DFT results

rev-vdW-DF2 gives Si3H8* on Co/Si-terminated CoSi(100) with 1.9 EtCp/nm² (1.56 nm² cell) (remark: it may split as it lands) a d_min(Si–Co), adsorbate Si to surface Co of 2.25 Å, a d_min(H–Co), adsorbate H to surface Co of 1.51 Å, a shortest Si_ads–Si_surf distance of 2.39 Å, a maximum Si-H bond length within the adsorbate of 1.88 Å and a maximum Si-Si bond length within the adsorbate of 2.65 Å.